Compound, Symmetry, Case, Functional, Remark, Result, experiment
tetragonal SiS2, No. 122, "(110) face, film thickness 7.6 Å", DFT-HSE06, -, calculated VBM–CBM gap 3.39 eV, -
cubic SnSi7, No. 215, "neutral Si antisite on the Sn site, periodic cell with 32 atoms", PW91, -, calculated largest eigenvalue gap in the neighborhood of the Fermi level 0.378 eV; calculated E_gap (HOMO-LUMO) 0.378 eV, -
trigonal TiSnS3Se, No. 156, "neutral O interstitial, (0001) biaxial strain ε = +1.6%, 24-atom cell, relative to the pure elements", r2SCAN+D3(BJ)-ATM, doubtful: it includes the strain energy of another functional's geometry, formation energy -1.00 eV, -
PtPdGeSi, P21/m, "Bi substituting for Ge, 1 in 8", DFT-PBE, -, a 5.790 angstrom; unit cell dimension b 3.634 angstrom; c-axis lattice parameter 6.262 angstrom; average nearest-neighbor distance at the 8-coordinate dopant site 2.872 angstrom; relative change in volume per atom 2.789 %, -
2H-WSe2, -, "vanadium replacing W, 12.5% V-doped, under -0.5% (0001) epitaxial strain", DFT-HSE06, doubtful, calculated largest eigenvalue gap in the neighborhood of the Fermi level 0.778 eV; total spin magnetic moment of the cell 0.500 Bohr magnetons; maximum local spin moment 0.656 Bohr magnetons, undoped WSe2 (P63/mmc): band gap 1.22 eV (indirect)
CdZnS2, R3m, "(11-20) surface, 5.9 Å film", MACE-MPA-0 (machine-learned potential), -, surface energy 0.37 J/m2, -
rhombohedral Sn2SSe, No. 166, -, DFT-PBEsol, -, cell volume per atom 24.9 A^3/atom, -
cubic Co3NiFe8, No. 221, -, AM05, -, density of states within about 0.4 eV of the Fermi energy 0.916 states/eV per atom; near-EF spin polarization -54.59 %; maximum local spin moment 2.674 Bohr magnetons, -